crystal	case	functional	remark	abs(ΔE) between the two domains [eV]
O-site vacancy at the (100)-plane 180° domain wall in Pca2₁ orthorhombic Hf₀.₅Zr₀.₅O₂	with the tetragonal pattern reversed and the polar layers in register, cations ordered in planes that alternate along c, charge +1, defect at (0.25, 0.75, 0.25) of the non-polar parent's cell, 3-fold O site, one defect per 51 Å² of wall	r²SCAN on r²SCAN+rVV10 geometries	not checked against measurements; uncorrected for its images' field, which can attract the wall	0.005
Y in place of Zr paired with a vacancy of O at the 180° domain wall on (010) in polar orthorhombic (Pca21) ZrO2	with the tetragonal pattern reversed and the polar layers in register, which is locally Pbca, charge +1, defect at (0, 0, 0) and (-0.25, -0.25, 0.25) of the non-polar parent's cell, 3-fold O site, one defect per 54 Å² of wall	PBEsol on r²SCAN+rVV10 geometries	not checked against measurements; uncorrected for its images' field, which can attract the wall; the defect changes its form as the wall passes	0.001
Y in place of Hf paired with a vacancy of O at the 180° domain wall on (010) in polar orthorhombic (Pca21) Hf0.5Zr0.5O2	with the tetragonal pattern kept and the polar layers in register, cations ordered in planes that alternate along c, charge +1, defect at (0, 0, 0) and (-0.25, -0.25, 0.25) of the non-polar parent's cell, 3-fold O site, one defect per 53 Å² of wall	r²SCAN+rVV10	not checked against measurements; uncorrected for its images' field, which can attract the wall	0.068
Al_Hf + V_O complex at the (100)-plane 180° domain wall in Pca2₁ orthorhombic HfO₂	with tetragonal displacements continuing across the wall and no slip of the polar layers, defect associate of charge +1 occupying (0, 0, 0) and (0.25, -0.25, 0.25) in reduced coordinates of the nonpolar parent, 3-fold coordinated oxygen site, 51 Å² of wall per associate	LDA on r²SCAN+rVV10 geometries	not checked against measurements; uncorrected for its images' field, which can attract the wall	0.716
Al in place of Hf paired with a vacancy of O at the 180° domain wall on (100) in polar orthorhombic (Pca21) Hf0.5Zr0.5O2	with the tetragonal pattern kept and the polar layers in register, cations ordered in planes that alternate along c, charge +1, defect at (0, 0, 0) and (0.25, -0.25, -0.25) of the non-polar parent's cell, 3-fold O site, one defect per 51 Å² of wall	LDA on r²SCAN+rVV10 geometries	not checked against measurements; uncorrected for its images' field, which can attract the wall	0.331
La in place of Hf paired with a vacancy of O at the 180° domain wall on (100) in polar orthorhombic (Pca21) Hf0.5Zr0.5O2	with the tetragonal pattern reversed and the polar layers in register, cations ordered in planes that alternate along c, charge +1, defect at (0, 0, 0) and (-0.25, -0.25, 0.25) of the non-polar parent's cell, 3-fold O site, one defect per 51 Å² of wall	HSE06 on r²SCAN+rVV10 geometries	not checked against measurements; uncorrected for its images' field, which can attract the wall	0.010
proton bonded to O at the 180° domain wall on (010) in polar orthorhombic (Pca2₁) ZrO₂	unflipped tetragonal distortion, zero polar-layer shift across the wall, q = +1, defect at x = 0.25, y = 0.75, z = 0.25 of the nonpolar parent cell, 3-fold O site, areal density 1/(54 Å²) on the wall	r²SCAN on r²SCAN+rVV10 geometries	not checked against measurements; the proton changes its anion as the wall passes; uncorrected for its images' field, which can attract the wall	0.008
Y-doped 180° (100) domain wall (Y on the Hf site) in the polar orthorhombic Pca2_1 phase of HfO₂	wall without tetragonal-mode reversal or polar-layer shift, one q = -1 defect per 51 Å² of wall, located at (0, 0, 0) in the non-polar parent cell	r²SCAN on r²SCAN+rVV10 geometries	not checked against measurements; uncorrected for its images' field, which can attract the wall	0.005
vacancy of O at the head-to-tail 90° domain wall on (011) in polar orthorhombic (Pca21) HfO2	a twin that exchanges b and c, by the operation (a,c,b), charge +2, defect at (0.25, 0.75, 0.75) of the non-polar parent's cell, 3-fold O site, one defect per 74 Å² of wall	r²SCAN on r²SCAN+rVV10 geometries	not checked against measurements; the periodic cell distorts the wall's potential step; uncorrected for its images' field, which can attract the wall	0.000
Si-doped 180° (100) domain wall (Si on the Hf site) in the polar orthorhombic Pca2_1 phase of HfO₂	wall without tetragonal-mode reversal or polar-layer shift, one q = 0 defect per 51 Å² of wall, located at (0, 0, 0) in the non-polar parent cell	r²SCAN+rVV10	not checked against measurements	0.008